Calculated properties

DFT (r2SCAN) predicts that BaSr2RhO5 (Immm) has a total magnetic moment per atom of 0.00 μ_B/atom.